Simulation summary

compound, system, theory, remark, energy relative to F on the surface [eV]
F in a subsurface interstitial site of stepped Mo(321), "5.4 F/nm² adlayer (3 per cell), weakest-bound atom placed in its most stable position at most 2.15 Å beneath the surface, all others adsorbed", rev-vdW-DF2, this method missed its lab check on pure metals, 5.40
subsurface F interstitial in Al3Sc(111) (Al/Sc termination), "10.3 F/nm² adlayer (9 per cell), weakest-bound atom placed in its most stable position at most 2.15 Å beneath the surface, all others adsorbed", r²SCAN+rVV10 on rescaled rev-vdW-DF2 geometries, "the same calculation in rev-vdW-DF2 missed its lab check on pure metals; reference state: metastable, as a structure with a displaced host atom lies lower", 1.43
subsurface F interstitial in W(110), "5.3 F/nm² adlayer (3 per cell), weakest-bound atom placed in its most stable position at most 2.15 Å beneath the surface, all others adsorbed", r²SCAN+rVV10 on rescaled rev-vdW-DF2 geometries, the same calculation in rev-vdW-DF2 missed its lab check on pure metals, 5.25